Computed values

* CuGaGe2O6 (R3, no. 146), neutral Ge monovacancy (VGe) (site 1 of 2), 40-atom cell: PBE+D3 (remark: doubtful) density of states within about 0.4 eV of the Fermi level 0.279 states/eV per atom
* monoclinic GaAlO3 (001), 11.2 Å film: DFT-PBE electron affinity 5.62 eV
* hexagonal-diamond germanium (10-10) (P63/mmc, no. 194), 6.9 Å film, hydrogen-capped: DFT-PBE ionization energy 4.45 eV
* hafnium silicate (HfSiO4) (F-43m, no. 216), (110) surface, 5.9 Å film: DFT (LDA) calculated band gap 4.39 eV; vs experiment: bulk HfSiO4 (amorphous): band gap = 6.0 eV